r²SCAN predicts that a substrate-free layer, 0.51 nm thick, parallel to the (100) plane of ScAl (Pm-3m) (3-atomic-layer slab with two Al-terminated surfaces) (remark: this method missed its lab check on elements' work functions) has a work function of 4.10 eV.

r2SCAN+rVV10 predicts that a surface Si atom (bonded to 2 Si and Ge, and to O of the adsorbate; 2.8 Å below the adsorbate-free surface's top heavy atom) beside reacted RuO4 (split into O2Ru (on Ge and Si), O (on Si) and O (on Ge and Si)) on (OH + H)/Si0.5Ge0.5(100) (Si–OH and Ge–H on each dimer, alternate sides of the row) (adsorbate coverage of 0.82 per nm²) (remark: one random arrangement of the alloy; other products may be lower) has a minimum bond distance r_min(Si–Si) of 2.36 angstrom, a maximum Si–Si bond length of 2.41 angstrom, a d(Si–Ge) of 2.37 angstrom and a Si–O(ads) bond length of 1.71 angstrom.